DFT-HSE06 run on monoclinic (P21/c) Hf0.5Zr0.5O2 with Y on 6.25% of the cation sites, Ce on 3.12% of the cation sites and compensating vacancies on 1.56% of the O sites, stress-free, one quasi-random Zr15Hf14Y2CeO63 cell finished: mean strain-clamped static permittivity, electronic plus ionic = 18.3, smallest eigenvalue of the static εr tensor at zero strain change = 16.0, intermediate principal component of the static permittivity tensor (clamped) = 18.7, largest principal static relative permittivity ε^S = 20.3
harmonic transition-state theory on rev-vdW-DF2 run on reaction H₂* + F* → HF* + H* on Si-terminated tetragonal WSi₂(112) (remark: this method missed its lab check on barriers) finished: base-10 logarithm of the per-site forward rate constant in s⁻¹ at 200 °C and unit coverages = -8.5, base-10 logarithm of the per-site forward rate constant in s⁻¹ at 300 °C and unit coverages = -5.4, base-10 logarithm of the per-site forward rate constant in s⁻¹ at 400 °C and unit coverages = -3.3, log10 of the reverse rate coefficient in s⁻¹ per surface site at 300 °C, for unit coverages of the reacting species = 5.9
r2SCAN+rVV10 run on borophosphosilicate glass (Si₂₈B₆P₄O₇₅, B:P:Si = 3:2:14), reaction B-O + H2 → B-H + H-O of one molecule with one B-O bond, at one 1.35 Å bond picked for a low transition state, with the attacked B bonded to 3 O, and the leaving O to 1 B and 1 Si at an angle of 134° to the bond, at the transition state (remark: the glass is a bond-switching model; the highest of 2 saddles; the attacked bond doesn't fully break) finished: imaginary vibrational frequency with the remaining glass atoms frozen = 275 cm-1, B(attacked)–O(leaving) distance = 1.42 Å, B–H attack distance (target atom to the attacking atom of the molecule) = 1.39 Å, r(attacking H···transferred H) = 0.99 Å, separation between the departing oxygen and the hydrogen being transferred = 2.30 Å
r2SCAN+rVV10 run on Cl-covered Ag(111) at a coverage of 3.5 Cl atoms/nm², starting from the clean surface, reaction Cl(g) → Cl(surface), periodic surface cell, 0.86 nm² in area (remark: this method missed its lab check) finished: mean energy of reaction for building up this coverage from zero = -3.34 eV
detailed balance with unit sticking on optB88-vdW//rev-vdW-DF2 run on SiHF3 adsorbed on Si/Ti-terminated Ti5Si3(0001) (remark: the same calculation in rev-vdW-DF2 missed its lab check on binding energies; the program warned about an electronic state) finished: log10 of the rate constant for desorption in s⁻¹ at 200 °C = -2.2, log10 of the rate constant for desorption in s⁻¹ at 300 °C = 1.1, log10 of the rate constant for desorption in s⁻¹ at 400 °C = 3.4
rev-vdW-DF2 run on α-cristobalite SiO2(101) with 4.9 single silanols per nm², band of the Si-O stretch of OH bonded to Si (mixed with the motion of the slab's own bonds; the higher in wavenumber of 2 such; one mode per cell) at the reacting site after the step O-H* + Mo(NtBu)2(NMe2)2 → O-Mo(NtBu)2(NMe2)* + HNMe2, 1.6 nm² cell (remark: the product may have lower forms) finished: average bond length for the stretching mode = 1.631 Å
scalar-relativistic r2SCAN run on isolated neutral F–Rh atom pair, lowest electronic state found, interaction energy divided by the bare nuclear Coulomb repulsion (remark: not checked against measurements) finished: V(r)/[Z₁Z₂e²/(4πε₀r)] at a separation of 0.5 Å = 0.0689, V(r)/[Z₁Z₂e²/(4πε₀r)] at a separation of 0.6 Å = 0.0444, V(r)/[Z₁Z₂e²/(4πε₀r)] at a separation of 0.7 Å = 0.0288, V(r)/[Z₁Z₂e²/(4πε₀r)] at a separation of 0.8 Å = 0.0191, V(r)/[Z₁Z₂e²/(4πε₀r)] at a separation of 0.9 Å = 0.0129, V(r)/[Z₁Z₂e²/(4πε₀r)] at a separation of 1 Å = 0.00852
r2SCAN+rVV10 run on M-phase (P21/c) ZrO₂ (1̄11) film with 5 layers of metal ions and vacuum on both sides, NH₃ coverage of 3 per 44 Å² on each side (remark: the same calculation in HSE06 missed its lab check; sensitive to the arrangement of H; the k-mesh can miss a band edge) finished: E_vac − E_VBM(bulk) averaged over both surfaces = 4.62 eV
a collision-limit estimate on PBE0-D3(BJ) run on gas-phase reaction Ge(CH2tBu)Cl3 → GeCl3 + CH2tBu (remark: not checked against measurements) finished: log₁₀ of the upper-bound high-pressure-limit rate coefficient in s⁻¹ at 200 °C = -13.7, log₁₀ of the upper-bound high-pressure-limit rate coefficient in s⁻¹ at 300 °C = -7.7, log₁₀ of the upper-bound high-pressure-limit rate coefficient in s⁻¹ at 400 °C = -3.5
r2SCAN+rVV10 run on porous organosilicate glass (SiCOH) with two methyl groups to three Si (modelled as Si27C18O45H54), one CH4 molecule, at one cell's lowest site, centred 2.55 Å from the nearest atom of the undisturbed glass, closest contact H to H 2.34 Å, at rest (remark: the glass is a bond-switching model) finished: harmonic wavenumber ν̃ of the highest-frequency guest mode in a rigid glass matrix = 3150 cm-1, guest harm. vib. freq. (2nd highest, glass fixed) = 3140 cm-1, 3rd highest harmonic normal-mode frequency of the gas species with the glass network fixed = 3130 cm-1, 4th highest harmonic eigenfrequency of the guest with the glass immobilised = 3010 cm-1, 5th highest harmonic eigenfrequency of the guest with the glass immobilised = 1550 cm-1, 6th highest harmonic eigenfrequency of the guest with the glass immobilised = 1540 cm-1
r2SCAN-D4//ωB97X-D3(BJ) run on gas-phase DEA channel SnCl₃(OAc) + e⁻ → SnCl₃ + OAc⁻ (remark: not checked against measurements) finished: thermochemical onset at 0 K = 0.38 eV
ωB97M-V//ωB97X-D3(BJ) run on gas-phase dissociation HfCl2(OtBu)⁺ → HfCl2⁺ + OtBu (remark: not checked against measurements) finished: fragmentation energy at 0 K = 5.99 eV
PBEsol + defect scattering theory run on RhAl (rhodium aluminide) [Pm3̄m], antisite rhodium on the aluminum sublattice (RhAl) (remark: not checked against measurements; may not be converged with the cell's size) finished: residual resistivity increase per at.% of defects, dilute limit = 19.4 μΩ cm per at.%
DFT-r2SCAN run on magnesium- and germanium-codoped wurtzite GaN, with 8.33% and 8.33% of cation sites occupied, respectively, stress-free, Ga₄₀Mg₄Ge₄N₄₈ SQS supercell, one configuration (remark: the same calculation in r2SCAN+rVV10 missed its lab check) finished: ε∞ (E ⊥ c) = 5.35, high-frequency dielectric constant parallel to the c axis = 5.51
r2SCAN + SOC run on Ni₂ZrAl [Fm3̄m] (remark: not checked against measurements; the lattice has imaginary phonons at 295 K in one or more functionals) finished: Sharvin conductance per unit area through the (001) plane = 0.689 ×10¹⁵ S/m², Sharvin conductance per unit area through the (110) plane = 0.771 ×10¹⁵ S/m², Sharvin conductance per unit area through the (111) plane = 0.834 ×10¹⁵ S/m², orientation-averaged ballistic conductance per unit area = 0.776 ×10¹⁵ S/m²
transition-state theory on RPBE//r2SCAN+rVV10 run on fluorinated wurtzite ZnO(10-10), with 11.9 F per nm², ligand transfer F* + SiBr4 → Br* + SiFBr3, which hands Br to a top Zn atom (originally bonded to 4 F and 1 O), 1.34 nm² cell (remark: r2SCAN+rVV10 missed its lab check on barriers; the surface is metastable, as it has a lower form) finished: log10 of the reaction rate per free site (s⁻¹) from the gas at 1 Torr and 150 °C = -15.7, log10 of the reaction rate per free site (s⁻¹) from the gas at 1 Torr and 250 °C = -12.6, log10 of the reaction rate per free site (s⁻¹) from the gas at 1 Torr and 350 °C = -10.5
ωB97M-V//ωB97X-D3(BJ) run on gas-phase dissociation GaMe(nBu)⁺ → GaMe + nBu⁺ (rearranged) (remark: not checked against measurements) finished: fragmentation energy at 0 K = 2.61 eV
transition-state theory on optB88-vdW//r2SCAN+rVV10 run on bare Mo(110), reaction Mo(cht)(CO)3 → Mo(cht)(CO)3* (between the inhibitors; Mo(cht)(CO)3 = tricarbonyl(cycloheptatriene)molybdenum) at a full inhibitor layer of ethanol (bound by EtOH → C2H5O* + ½ H2; 5.9 per nm²), 1.54 nm² cell, gas at 10 Pa (remark: not checked against measurements; from a constrained structure, not a true saddle; the inhibitors move aside, over an unknown barrier; the top may be a constrained point on the way into the layer; with estimated vibrations) finished: log10 of net reaction events per site per second at 150 °C, disregarding competing reactions = -18.8, log10 of net reaction events per site per second at 250 °C, disregarding competing reactions = -16.0, log10 of net reaction events per site per second at 350 °C, disregarding competing reactions = -14.0
rev-vdW-DF2 run on atomic C on the Si-terminated C54-TiSi2(111) surface, axes a < b < c, 1.5 C atoms/nm², most stable site (remark: the clean surface is partly reconstructed; a host atom moved far off its site) finished: C height above the topmost atoms of the clean surface = 0.07 Å, minimum C–Si interatomic distance = 1.89 Å, minimum C–Ti interatomic distance = 2.22 Å, Bader charge on C = -2.40 e
transition-state theory on optB88-vdW//r2SCAN+rVV10 run on amorphous TiO2 with 4.1 OH per nm², reaction [C5H5N]H* + HfCl4 → [C5H5N]HfCl3* + HCl at a full inhibitor layer of pyridine (bound by pyridine + H* → C5H6N*; 1.4 per nm²), 1.46 nm² cell, gas at 10 Pa (remark: not checked against measurements; a lower path may exist; an unconfirmed saddle; one patch of a glass that a learned potential made; the reference layer relaxed to a lower form; with estimated vibrations) finished: log10 of net reaction events per site per second at 150 °C, disregarding competing reactions = -5.6, log10 of net reaction events per site per second at 250 °C, disregarding competing reactions = -2.0, log10 of net reaction events per site per second at 350 °C, disregarding competing reactions = -0.3
LAK on r2SCAN geometries run on amorphous InGaZnO4, O atom (neighbours Ga at 1.85 Å (which has 3 O), Zn at 2.01 Å (4 O), Zn at 2.04 Å (4 O), Zn at 2.12 Å (5 O); 3.21 Å from the defect) at an O vacancy (charge +1; the missing O was bonded to 2 In, 1 Ga and 1 Zn; nearest metals Ga at 1.7 Å, In at 2.4 Å, Zn at 2.6 Å, In at 2.8 Å and Zn at 3.2 Å) (remark: a learned potential made the glass; this form is never the stable one in HSE06) finished: atomic s spin population ρs in the PAW sphere = 0.005 electrons, p spin population ρp inside the atom's PAW sphere = 0.046 electrons
optB88-vdW//rev-vdW-DF2 run on SiC(CH3)(NCH3)2 adsorbed on Co(0001) (remark: the same calculation in rev-vdW-DF2 missed its lab check; some starts fell apart, so it may be short-lived) finished: formation energy relative to CH₄(g), NH₃(g), SiH₄(g) and H₂(g) = 3.53 eV
DFT (LDA) run on scandium-doped wurtzite GaN (33.3% of cation sites), (0001) layer under equibiaxial strain of 0%, one Ga₃₂Sc₁₆N₄₈ special quasi-random cell, domain-wall-free polarity inversion through the h-BN-like layered structure (remark: the same calculation in r2SCAN+rVV10 missed its lab check; real films switch at far lower fields) finished: intrinsic coercive field from max. dE/dP along the path, forward switching = 25.0 MV/cm, ideal coercive field from the steepest point of the switching energy profile, backward = 25.0 MV/cm
ωB97M-V//r2SCAN+rVV10 run on tBuNHNH2 adsorbed on hydroxylated α-Al2O3(0001), with 15.3 bridging OH per nm², coverage 0.73 × 10¹⁴ cm⁻², molecular state (remark: not checked against measurements) finished: ΔE_ads (negative means binding) = -0.90 eV